Computed values

Formula	Space group	Functional	Result
triclinic Tl2PbCuF6	P-1	r2SCAN+U	field gradient Vzz (Tl) -5.06 ×10²¹ V/m²; field gradient's asymmetry (Tl) 0.51; field gradient Vzz (Pb) -12.1 ×10²¹ V/m²; field gradient's asymmetry (Pb) 0.41; field gradient Vzz (Cu) -23.6 ×10²¹ V/m²; field gradient's asymmetry (Cu) 0.04
K2(BF4)F2	Cm	DFT-r2SCAN	field gradient Vzz (B) -0.29 ×10²¹ V/m²; field gradient's asymmetry (B) 0.44; quadrupole coupling size (B) 0.287 MHz; highest NQR line (B) 0.148 MHz
rhombohedral Ba4CoRe2O12	R-3m	r2SCAN+U	field gradient Vzz (Co) 9.56 ×10²¹ V/m²; field gradient's asymmetry (Co) 0.00; quadrupole coupling size (Co) 97.1 MHz; highest NQR line (Co) 20.8 MHz; field gradient Vzz (Re) 3.97 ×10²¹ V/m²; field gradient's asymmetry (Re) 0.00
monoclinic C2H9N4O4P	Cc	r2SCAN+rVV10	field gradient Vzz (P) 4.57 ×10²¹ V/m²; field gradient's asymmetry (P) 0.29
Zr5Ag	P4/mmm	DFT-r2SCAN	field gradient Vzz (Ag) -5.57 ×10²¹ V/m²; field gradient's asymmetry (Ag) 0.00
rhombohedral Y8GeAs3Te4	R-3m	r2SCAN+rVV10	field gradient Vzz (Ge) 0.85 ×10²¹ V/m²; field gradient's asymmetry (Ge) 0.00; quadrupole coupling size (Ge) 4.03 MHz; highest NQR line (Ge) 0.671 MHz; field gradient Vzz (As) 0.88 ×10²¹ V/m²; field gradient's asymmetry (As) 0.97
tetragonal CaSnO3	I4/mcm	DFT-r2SCAN	field gradient Vzz (Ca) -4.41 ×10²¹ V/m²; field gradient's asymmetry (Ca) 0.00; quadrupole coupling size (Ca) 4.35 MHz; highest NQR line (Ca) 0.933 MHz; field gradient Vzz (Sn) 0.72 ×10²¹ V/m²; field gradient's asymmetry (Sn) 0.00
NiRhVS4	Imma	DFT-r2SCAN	field gradient Vzz (V) -3.22 ×10²¹ V/m²; field gradient's asymmetry (V) 0.74; quadrupole coupling size (V) 4.05 MHz; highest NQR line (V) 0.818 MHz